Computed values

ordered Na0.5Li0.5TaO3 (R3, no. 146), R3-ordered, unlike-pair fraction 100% by GW (G0W0@r²SCAN) => calculated band gap 5.2 eV
rock-salt SnTe (Fm-3m) by hybrid DFT (HSE06) => calculated band gap 0.2 eV; vs measured: band gap = 0.18 eV (NaCl type, at L)